## Zn4TcN5 in I-4
DFT-HSE06 results
net magnetization: 0.0 μB per atom

## BeGa2O4 in Cc, ion: Cu, by: interstitial, directions: 1
r2SCAN (on a learned potential's structures, which DFT didn't relax again where its forces were small, with any size correction from that potential's own relaxations) results
interstitial Cu migration barrier along the lowest-energy path: 2.22 eV

## CdFe16Ge7O32 in Cm
r2SCAN+U results
remark: the magnetic order is undecided
maximum local magnetic moment: 3.74 μ_B
unsigned degree of spin polarisation at EF: 0.00 %
energy gain of the FM state over the most stable alternative spin configuration: -36 meV per magnetic atom

## Ag3Al5S9 in C2
r2SCAN+rVV10 results
bulk elastic modulus: 58 GPa

## KInTe2 in R3m
r2SCAN+rVV10 results
E_f: -0.6 eV/atom

## Ti6Mo2N7 (001) surface in P4/mmm, slab: large
DFT-r2SCAN results
DFT-r2SCAN adsorption energy of atomic hydrogen: 0.17 eV
DFT-r2SCAN adsorption energy of atomic nitrogen: 1.04 eV
difference in adsorption energies (H minus N) at the r²SCAN level: -0.87 eV

## Ca3TeSeS (10-11) surface in P63mc
r2SCAN+rVV10 results
remark: may be polar
specific surface energy: 0.8 J m-2

## Pr7O8Te2 in I4mm
r2SCAN+rVV10 results
remark: 4f levels left out
calculated band gap: 0.0 eV

## TiTa3Si2 in F222, (013) surface
DFT-r2SCAN results
specific surface energy: 2.6 J m-2

## ZrAl in P4/mmm
DFT-r2SCAN results
mass per unit volume: 5.11 g/cc
decomposition energy (negative if stable): 64 meV per atom
cohesive energy Ec: 5.12 eV/atom
density of states at the Fermi level: 0.68 per eV per atom
expt.: ZrAl (Cmcm): density = 5.022 g/cm³ (X-ray density)

## Hf10Ga3Sn2C6 in P-6m2
DFT-r2SCAN results
atomic volume: 16 A^3/atom

## MgGa4SnTe4I4 in P3m1
DFT-r2SCAN results
calculated direct gap Eg^dir: 1.23 eV
calculated fundamental gap including spin–orbit effects: 1.05 eV

## SiSe in Cmcm
DFT-HSE06 results
calculated band gap: 1.1 eV

## Ga2Cr(BO3)3 in C2/c
DFT-HSE06 results
remark: the magnetic order is undecided
maximum local magnetic moment: 2.50 μ_B
magnetic polarization J: 0.27 T
energy gain of the FM state over the most stable alternative spin configuration: 0.0 meV per magnetic atom

## Ca3CrN3 (10-10) surface in P63/m, without spin polarization
DFT-r2SCAN results
electron work function: 2.5 eV

## BaSrBe4N4 in P4/mmm
r2SCAN+rVV10 results
atomic volume: 10 A^3/atom

## Ba6Hf3O10(O2)2 in C2/c
r2SCAN+rVV10 results
atomic volume: 16 A^3/atom

## Sc4GeN3 in P63/mmc
DFT-r2SCAN results
elongation of the Wulff shape: 1.63
flatness of the equilibrium crystal habit: 1
area fraction of the dominant facet family in the Wulff shape: 56 %
area-averaged γ of the equilibrium crystal shape (ECS): 1.70 J m-2
energy of formation of a 5 nm nanocrystal: -1.640 eV/atom
sphericity Ψ of the equilibrium particle shape: 0.91

## LaTiSbO6 in P-1
HSEsol results
calculated band gap: 4.6 eV

## Bi2O3 in Pa-3
DFT-HSE06 results
calculated direct gap Eg^dir: 3.79 eV
calculated fundamental gap including spin–orbit effects: 3.41 eV
expt.: Bi2O3 (P21/c): band gap = 2.9 eV; Bi2O3 (β, tetragonal, P-421c): band gap = 2.58 eV

## Aurivillius-phase SBTi in Cmc21
DFT-r2SCAN results
shear modulus G: 56 GPa
elastic modulus: 139 GPa

## Ga(OH)2Cl in P21/c
DFT-r2SCAN results
mass per unit volume: 3.38 g/cc
decomposition energy (negative if stable): 20 meV per atom
cohesive energy Ec: 3.82 eV/atom

## CrICl in Cm
r2SCAN+U+rVV10 results
E_f: -0.9 eV/atom

## MnPd3Cd2 in P2/m
DFT-r2SCAN results
mass per unit volume: 10.19 g/cc
decomposition energy (negative if stable): 28 meV per atom
cohesive energy Ec: 3.41 eV/atom
density of states at the Fermi level: 0.26 per eV per atom